Calculated properties

| formula | space group | system | method | c44 [GPa] | Voigt-Reuss-Hill Poisson ratio ν_VRH | polycrystalline longitudinal sound velocity [km s⁻¹] | aggregate shear-wave velocity V_S [km s⁻¹] | Debye temperature from elastic wave velocities [K] |
|---|---|---|---|---|---|---|---|---|
| rhombohedral Sr2PI | R-3m, rhombohedral | fixed Sr2AsI cell | PET-OMat-S (machine-learned potential) | 12.28 | 0.226 | 3.390 | 2.018 | 200.0 |